Calculated properties

- Sr<sub>2</sub>InIrO<sub>6</sub> (C2/m): DFT-r2SCAN m<sub>e</sub>* at 10° from the ab-plane normal 5.2 m_e, electron m* (∥ b) 8.7 m_e, m<sub>e</sub>* at 10° from a 8.7 m_e
- manganese(III) fluoride (MnF<sub>3</sub>) (P321): r2SCAN+U electron eff. mass (ab plane) 6.0 m_e, m<sub>e</sub>* along c 1.3 m_e
- Na<sub>3</sub>Bi<sub>2</sub>Cl<sub>9</sub> (P321): r2SCAN+rVV10 electron eff. mass (ab plane) 5.8 m_e, m<sub>e</sub>* along c 1.1 m_e
- In<sub>2</sub>NpBr<sub>8</sub> (C2/m): r2SCAN+rVV10 electron effective mass along a 8.1 m_e, electron m* (∥ b) 17 m_e
- Na3PuSb2Se6 (C2/m): r2SCAN+rVV10 electron effective mass at 10° from the c axis 28 m_e, electron m* (∥ b) 37 m_e
- C<sub>39</sub>H<sub>31</sub>NO<sub>4</sub>S (P1): r2SCAN+rVV10 effective mass of electrons at an angle of 3° to the crystallographic b axis 4.6 m_e, m<sub>e</sub>* at 6° from a 9.3 m_e
- ScAm<sub>2</sub>NbO<sub>6</sub> (P2<sub>1</sub>/c): DFT-r2SCAN electron effective mass at 24° from the normal to the bc plane 1.7 m_e, conduction-band effective mass normal to that direction 1.0 m_e
- Li2TlHgF8 (I-4m2): DFT-r2SCAN electron eff. mass (ab plane) 8.9 m_e
- Pd2GeO6 (C2/m): r2SCAN+rVV10 effective mass of electrons at an angle of 30° to [101] 0.69 m_e, electron m* (∥ b) 1.3 m_e, effective mass of electrons at an angle of 11° to [10−1] 1.6 m_e
- LaH<sub>2</sub>At (Pmmn): DFT-r2SCAN m<sub>e</sub>* along c 0.31 m_e, electron effective mass along a 0.71 m_e, electron m* (∥ b) 2.3 m_e
- Hf2ON2 (P1): DFT-r2SCAN effective mass of electrons at an angle of 20° to [101] 0.59 m_e, effective mass of electrons at an angle of 16° to [11−1] 0.67 m_e, conduction-band effective mass along the [011] axis 0.69 m_e
- C12H19Cl3O2 (P21): r2SCAN+rVV10 electron m* (∥ b) 5.5 m_e, electron effective mass along a 16 m_e